Computed values

Zr4CuZn in #123 | MACE-MPA-0 (machine-learned potential) | shear modulus (Hill average): 37.52 GPa | Young's modulus (Hill average): 100.4 GPa | elastic constant C11: 150.6 GPa | elastic constant C12: 66.16 GPa | elastic constant C13: 94.98 GPa | elastic constant C33: 114.6 GPa
MgInAlSe3S in #1 | DFT-PBEsol | shear modulus (Hill average): 16.08 GPa | Young's modulus (Hill average): 41.38 GPa | highest zone-centre vibration of the computed cell: 416.0 cm⁻¹ | energy of mixing from MgInAlSe4 and MgInAlS4 in the I-4 structure: 2.080 meV/atom | Poisson's ratio (Hill average): 0.287 | longitudinal speed of sound in a polycrystal: 3.675 km/s
Cd6TeS4Se in #8 | SevenNet-0 (machine-learned potential) | shear modulus (Hill average): 12.69 GPa | Young's modulus (Hill average): 34.81 GPa | highest zone-centre vibration of the computed cell: 249.7 cm⁻¹ | energy of mixing from Cd6S5Se and Cd6Te5Se in the P31m structure: 8.736 meV/atom | Poisson's ratio (Hill average): 0.371 | longitudinal speed of sound in a polycrystal: 3.542 km/s
CdPbP2 in I-42d | DFT-PBEsol | shear modulus (Hill average): 25.03 GPa | Young's modulus (Hill average): 65.50 GPa | elastic constant C11: 77.30 GPa | elastic constant C12: 46.99 GPa | elastic constant C13: 46.40 GPa | elastic constant C33: 78.37 GPa
Sn2GeSi in R3m | DFT-PBEsol | shear modulus (Hill average): 33.76 GPa | Young's modulus (Hill average): 84.59 GPa | elastic constant C11: 106.9 GPa | elastic constant C12: 35.25 GPa | elastic constant C13: 29.17 GPa | elastic constant C33: 112.1 GPa
FeRuAl4 in Cmmm | PET-OMAD-S (machine-learned potential) | shear modulus (Hill average): 97.28 GPa | Young's modulus (Hill average): 241.9 GPa | highest zone-centre vibration of the computed cell: 437.4 cm⁻¹ | energy of mixing from RuAl2 and FeAl2 in the I4/mmm structure: 16.85 meV/atom | Poisson's ratio (Hill average): 0.243 | longitudinal speed of sound in a polycrystal: 7.157 km/s
SrPt3Cu2 in #191 | DFT-HSE06 | shear modulus (Hill average): 67.08 GPa | Young's modulus (Hill average): 173.1 GPa | elastic constant C11: 238.9 GPa | elastic constant C12: 96.19 GPa | elastic constant C13: 79.28 GPa | elastic constant C33: 250.8 GPa
Zr3BC3 in #123 | PET-OMAD-S (machine-learned potential) | shear modulus (Hill average): 119.6 GPa | Young's modulus (Hill average): 297.1 GPa | elastic constant C11: 360.9 GPa | elastic constant C12: 134.6 GPa | elastic constant C13: 55.19 GPa | elastic constant C33: 523.3 GPa
In3Al3As5Sb in #8 | PET-OMAD-S (machine-learned potential) | shear modulus (Hill average): 27.68 GPa | Young's modulus (Hill average): 71.45 GPa | Poisson's ratio (Hill average): 0.290 | Vickers hardness (empirical estimate): 4.180 GPa | longitudinal speed of sound in a polycrystal: 4.404 km/s | transverse speed of sound in a polycrystal: 2.393 km/s
HfAuIn in #216 | PET-OMAD-S (machine-learned potential) | shear modulus (Hill average): 56.40 GPa | Young's modulus (Hill average): 147.1 GPa | elastic constant C11: 184.6 GPa | elastic constant C12: 95.21 GPa | elastic constant C44: 65.89 GPa | Poisson's ratio (Hill average): 0.304
ordered Mg0.5Cd0.5SiSb2 in #82 | Hartree-Fock | shear modulus (Hill average): 33.05 GPa | Young's modulus (Hill average): 81.90 GPa | elastic constant C11: 86.32 GPa | elastic constant C12: 34.00 GPa | elastic constant C13: 38.22 GPa | elastic constant C33: 77.16 GPa
Ba2ZrTiN4 in P4mm | MACE-MPA-0 (machine-learned potential) | shear modulus (Hill average): 38.51 GPa | Young's modulus (Hill average): 102.1 GPa | elastic constant C11: 149.0 GPa | elastic constant C12: 117.1 GPa | elastic constant C13: 61.70 GPa | elastic constant C33: 125.1 GPa
Ca3VO4 in P2/c | PET-OMat-S (machine-learned potential) | shear modulus (Hill average): 78.93 GPa | Young's modulus (Hill average): 192.7 GPa | Poisson's ratio (Hill average): 0.221 | longitudinal speed of sound in a polycrystal: 7.704 km/s | transverse speed of sound in a polycrystal: 4.612 km/s | elastic Debye temperature: 643.6 K
ZrRhBi in F-43m | PET-OMat-S+D3(BJ) (machine-learned potential) | shear modulus (Hill average): 62.69 GPa | Young's modulus (Hill average): 165.3 GPa | elastic constant C11: 235.6 GPa | elastic constant C12: 109.7 GPa | elastic constant C44: 62.51 GPa | Poisson's ratio (Hill average): 0.318
Ca4PSbBr2 in #10 | PET-OMAD-S (machine-learned potential) | shear modulus (Hill average): 18.41 GPa | Young's modulus (Hill average): 46.49 GPa | Poisson's ratio (Hill average): 0.263 | longitudinal speed of sound in a polycrystal: 4.071 km/s | transverse speed of sound in a polycrystal: 2.309 km/s | elastic Debye temperature: 250.4 K
ScAlTe3 in P21/m | DFT-PBEsol | shear modulus (Hill average): 11.68 GPa | Young's modulus (Hill average): 30.16 GPa | Poisson's ratio (Hill average): 0.291 | longitudinal speed of sound in a polycrystal: 2.880 km/s | transverse speed of sound in a polycrystal: 1.563 km/s
Rh10NiPt in #139 | SevenNet-l3i5 (machine-learned potential) | shear modulus (Hill average): 93.09 GPa | Young's modulus (Hill average): 250.3 GPa | highest zone-centre vibration of the computed cell: 203.4 cm⁻¹ | energy of mixing from Rh5Pt and Rh5Ni in the P4/mmm structure: -21.26 meV/atom | Poisson's ratio (Hill average): 0.344 | longitudinal speed of sound in a polycrystal: 5.588 km/s
TiMnRhSi in #216 | DFT (LDA) | shear modulus (Hill average): 125.1 GPa | Young's modulus (Hill average): 323.1 GPa | elastic constant C11: 455.0 GPa | elastic constant C12: 160.8 GPa | elastic constant C44: 112.2 GPa
La5Al in #65 | PET-OMat-S (machine-learned potential) | shear modulus (Hill average): 13.79 GPa | Young's modulus (Hill average): 35.78 GPa | Poisson's ratio (Hill average): 0.297 | longitudinal speed of sound in a polycrystal: 2.808 km/s | transverse speed of sound in a polycrystal: 1.508 km/s | elastic Debye temperature: 156.4 K
NbW4 in #139 | SevenNet-0 (machine-learned potential) | shear modulus (Hill average): 31.40 GPa | Young's modulus (Hill average): 90.28 GPa | elastic constant C11: 315.5 GPa | elastic constant C12: 234.8 GPa | elastic constant C13: 209.6 GPa | elastic constant C33: 259.3 GPa
Zr2CN4 in P-3m1 | PET-OMAD-S (machine-learned potential) | shear modulus (Hill average): 27.47 GPa | Young's modulus (Hill average): 78.09 GPa | elastic constant C11: 235.8 GPa | elastic constant C12: 148.6 GPa | elastic constant C13: 103.5 GPa | elastic constant C33: 314.4 GPa
SrCa4Mg in #123 | SevenNet-0 (machine-learned potential) | shear modulus (Hill average): 7.51 GPa | Young's modulus (Hill average): 19.55 GPa | elastic constant C11: 24.94 GPa | elastic constant C12: 9.98 GPa | elastic constant C13: 14.12 GPa | elastic constant C33: 21.86 GPa
MgYZn4 in #191 | MACE-MPA-0 (machine-learned potential) | shear modulus (Hill average): 35.56 GPa | Young's modulus (Hill average): 88.92 GPa | elastic constant C11: 130.1 GPa | elastic constant C12: 36.09 GPa | elastic constant C13: 33.14 GPa | elastic constant C33: 82.30 GPa
Y2AuIn in #123 | PET-OMAD-S (machine-learned potential) | shear modulus (Hill average): 28.54 GPa | Young's modulus (Hill average): 75.43 GPa | elastic constant C11: 95.56 GPa | elastic constant C12: 59.19 GPa | elastic constant C13: 59.32 GPa | elastic constant C33: 87.96 GPa
AcTlSe2 in #166 | PET-OMat-S (machine-learned potential) | shear modulus (Hill average): 17.23 GPa | Young's modulus (Hill average): 44.01 GPa | elastic constant C11: 61.50 GPa | elastic constant C12: 21.05 GPa | elastic constant C13: 22.57 GPa | elastic constant C33: 43.86 GPa
CoNi5 in #123 | MEAM (force field) | shear modulus (Hill average): 94.12 GPa | Young's modulus (Hill average): 243.2 GPa | elastic constant C11: 342.6 GPa | elastic constant C12: 87.13 GPa | elastic constant C13: 155.1 GPa | elastic constant C33: 271.4 GPa
CsKLi2Te2 in P-3m1 | PET-OMAD-S+D3(BJ) (machine-learned potential) | shear modulus (Hill average): 15.56 GPa | Young's modulus (Hill average): 37.66 GPa | elastic constant C11: 46.22 GPa | elastic constant C12: 8.81 GPa | elastic constant C13: 14.48 GPa | elastic constant C33: 29.24 GPa
Sr2ZnSbBi in #36 | PET-OMat-S (machine-learned potential) | shear modulus (Hill average): 17.15 GPa | Young's modulus (Hill average): 43.18 GPa | highest zone-centre vibration of the computed cell: 150.4 cm⁻¹ | Poisson's ratio (Hill average): 0.259 | longitudinal speed of sound in a polycrystal: 3.059 km/s | transverse speed of sound in a polycrystal: 1.745 km/s
ordered HfGe0.5Si0.5O4 in #35 | MACE-MPA-0 (machine-learned potential) | shear modulus (Hill average): 118.0 GPa | Young's modulus (Hill average): 297.8 GPa | Poisson's ratio (Hill average): 0.261 | longitudinal speed of sound in a polycrystal: 6.915 km/s | transverse speed of sound in a polycrystal: 3.930 km/s | elastic Debye temperature: 592.1 K
CaPdGa2Ge in #107 | MACE-MPA-0 (machine-learned potential) | shear modulus (Hill average): 20.38 GPa | Young's modulus (Hill average): 54.72 GPa | elastic constant C11: 70.33 GPa | elastic constant C12: 37.66 GPa | elastic constant C13: 56.36 GPa | elastic constant C33: 113.9 GPa
PbSc2RuO6 in #146 | MACE-MPA-0 (machine-learned potential) | shear modulus (Hill average): 41.49 GPa | Young's modulus (Hill average): 112.0 GPa | elastic constant C11: 192.9 GPa | elastic constant C12: 113.4 GPa | elastic constant C13: 92.64 GPa | elastic constant C33: 153.7 GPa
ordered Hf0.75Ti0.25Se2 in #12 | PET-OMAD-S (machine-learned potential) | shear modulus (Hill average): 39.81 GPa | Young's modulus (Hill average): 96.34 GPa | Poisson's ratio (Hill average): 0.210 | longitudinal speed of sound in a polycrystal: 3.887 km/s | transverse speed of sound in a polycrystal: 2.355 km/s | elastic Debye temperature: 270.8 K